Calculated properties

At the r2SCAN level, Cs2BaHf2O6 (I4/mmm) shows an enthalpy of formation of -3.02 eV atom⁻¹.
According to r2SCAN+rVV10, In2Ga3AlAs6 (Pc) has an enthalpy of formation of -0.43 eV atom⁻¹.
At the r2SCAN level, Pd2Pt2Cu5Au11 (C2/m) shows an enthalpy of formation of -0.06 eV atom⁻¹.
At the r2SCAN level, Ba3SrO4 (Pm-3m) shows an enthalpy of formation of -2.78 eV atom⁻¹.
At the r2SCAN+rVV10 level, Li2MgSn6B16N16Se14 (P3) shows an enthalpy of formation of -1.07 eV atom⁻¹.
According to r2SCAN, MnCo7As23S (P1) has an enthalpy of formation of -0.26 eV atom⁻¹.
According to r2SCAN, ZrSn3O8 (Pmn2_1) has an enthalpy of formation of -2.32 eV atom⁻¹.
At the r2SCAN level, NiPd (R-3m) shows an enthalpy of formation of 0.05 eV atom⁻¹.
At the r2SCAN level, Rb6Pb6Ti4Si2O21 (P-31m) shows an enthalpy of formation of -2.38 eV atom⁻¹.
At the r2SCAN level, Cs2Ge4O9 (P6_3/m) shows an enthalpy of formation of -1.88 eV atom⁻¹.
According to r2SCAN, IrO3 (Im-3) has an enthalpy of formation of -0.53 eV atom⁻¹.
According to r2SCAN, RhB (P-6m2) has an enthalpy of formation of -0.28 eV atom⁻¹.
At the r2SCAN level, Rb4Co2W2N7 (P-1) shows an enthalpy of formation of -0.39 eV atom⁻¹.
According to r2SCAN+U, BeCo2Al6O12 (R-3m) has an enthalpy of formation of -2.97 eV atom⁻¹.
At the r2SCAN level, Sc2Zr2Mn3Ni3Ru2 (P-6m2) shows an enthalpy of formation of -0.37 eV atom⁻¹.
At the HSE06 level, RhSn10Ge4SbO32 (Fmm2) shows an enthalpy of formation of -1.59 eV atom⁻¹.
At the r2SCAN+D4 level, KLa7Pt2Rh2Te6 (P-3m1) shows an enthalpy of formation of -1.49 eV atom⁻¹.
At the HSE06 level, CsLiO (Pnma) shows an enthalpy of formation of -1.35 eV atom⁻¹.
At the r2SCAN level, MgMn2Cr2Te5 (P63/mmc) shows an enthalpy of formation of -0.52 eV atom⁻¹.
According to r2SCAN, Ti18Al5Sn7N9 (P1) has an enthalpy of formation of -1.12 eV atom⁻¹.
According to HSE06, CaO (P63/mmc) has an enthalpy of formation of -2.91 eV atom⁻¹. As measured, CaO (Fm-3m) has a formation enthalpy of -635.09 kJ/mol.
According to r2SCAN+U+rVV10, CuMgTeSe3O10 (P-1) has an enthalpy of formation of -1.22 eV atom⁻¹.
At the r2SCAN level, Y6Pd16Al7 (Fm-3m) shows an enthalpy of formation of -0.95 eV atom⁻¹.
According to r2SCAN, HfGe2O6 (P-31m) has an enthalpy of formation of -2.46 eV atom⁻¹.